Sr2Ni2SnSi3 [Cm], +1.5% uniaxial strain along [100] by r²SCAN → lattice constant a 8.964 Å, lattice constant b 8.322 Å, unit cell dimension c 8.824 Å, density 5.169 g cm⁻³, avg. NN distance rNN 2.570 Å, minimum first-shell distance around Sr 3.152 Å